{"compound": "YAsS", "space_group": "Pnma", "method": "r2SCAN", "net magnetic moment [μB/atom]": 0.0}
{"compound": "Zr31TcN32", "space_group": "Pm-3m", "method": "PBEsol", "density [g/cm³]": 7.47, "energy above competing phases [meV/atom]": 19, "states at Fermi level [per eV per atom]": 0.30}
{"compound": "BiScO4", "space_group": "P2/c", "method": "r2SCAN's bands and phonons, by Fröhlich's formula", "Fröhlich coupling α of the more strongly coupled carrier, with r2SCAN's phonons": 3.5}
{"compound": "LiTbSe2", "space_group": "R-3m", "method": "r2SCAN", "shear modulus [GPa]": 27, "Young's modulus [GPa]": 67}
{"compound": "antiperovskite Sc3InC", "space_group": "Pm-3m", "system": "(210) surface", "method": "r2SCAN+rVV10", "work function [eV]": 3.4}
{"compound": "Ag16Be7Ge8VS32", "space_group": "I-4", "method": "r2SCANh", "volume [Å³/atom]": 20}
{"compound": "DyAsTe", "space_group": "Pnma", "method": "optB86b-vdW", "formation energy [eV/atom]": -1.2}
{"compound": "InGaN2", "space_group": "Pna2_1", "method": "r2SCAN+rVV10", "shear modulus [GPa]": 79, "Young's modulus [GPa]": 206}
{"compound": "YCuIn", "space_group": "P-62m", "method": "r2SCAN", "density [g/cm³]": 7.07, "energy above competing phases [meV/atom]": -37, "cohesive energy [eV/atom]": 3.97, "states at Fermi level [per eV per atom]": 0.37}
{"compound": "Ag2TeS3(11-1)", "space_group": "Cc", "method": "r2SCAN+rVV10", "surface energy [J/m2]": 0.4}
{"compound": "RbBaTaS4", "space_group": "Pnma", "system": "gap: HSE06, wavelength: 589, thickness: 500", "method": "r2SCAN with independent particles and HSE06's gap, where absorption reaches 1 per μm", "photon energy at which absorption reaches 1 per μm [eV]": 3.46}
{"compound": "MoCr2MnAl2", "space_group": "P4mm", "system": "(001) surface", "method": "r2SCAN", "remark": "on the Cr side of (001), next to Cr", "barrier to splitting adsorbed CH4 in r2SCAN [eV]": 0.97, "barrier to splitting gaseous CH4 in r2SCAN [eV]": 0.91, "energy of CH4's fragments side by side in r2SCAN [eV]": 0.04, "transition-state energy for splitting CH4 in r2SCAN [eV]": 0.91}
{"compound": "HfZr3N4", "space_group": "R-3m", "method": "r2SCAN", "bulk modulus [GPa]": 267}
{"compound": "niccolite (NiAs)", "lab value": "formation enthalpy -72 kJ/mol (hexagonal, 298 K)", "method": "r2SCAN+rVV10", "formation energy [eV/atom]": -0.3}
{"compound": "Zr5In4Al", "space_group": "P4/mmm", "method": "r2SCAN+rVV10", "net magnetic moment [μB/atom]": 0.0}
{"compound": "Nb2Se9", "space_group": "P-1", "method": "r2SCAN+rVV10", "formation energy [eV/atom]": -0.6}